{"compound": "aqueous-phase [Fe(C6H5N3)(H2O)5]3+", "system": "octahedral, sextet, ligand bound by 1 ring N, protonated at ring N; ligand, in any protonation state: benzotriazole", "method": "B3LYP-D4/C-PCM with no outer waters", "iron–ring nitrogen bond length [angstrom]": 2.064, "shortest Fe–O_w bond distance [angstrom]": 2.038, "d_max(Fe–OH2) [angstrom]": 2.062}
{"compound": "Fe(C2H2N3)(H2O)5⁺ (aq)", "system": "octahedral, quintet, ligand bound by 1 ring N; ligand, in any protonation state: 1,2,4-triazole", "method": "B3LYP-D4/C-PCM with no outer waters", "iron–ring nitrogen bond length [angstrom]": 2.089, "shortest Fe–O_w bond distance [angstrom]": 2.169, "d_max(Fe–OH2) [angstrom]": 2.224}
{"compound": "aqueous [Fe(CH2N5)(H2O)5]⁺", "system": "octahedral, quintet, ligand bound by 1 ring N; ligand, in any protonation state: 5-aminotetrazolate", "method": "B3LYP-D4/C-PCM with no outer waters", "iron–ring nitrogen bond length [angstrom]": 2.100, "shortest Fe–O_w bond distance [angstrom]": 2.149, "d_max(Fe–OH2) [angstrom]": 2.202}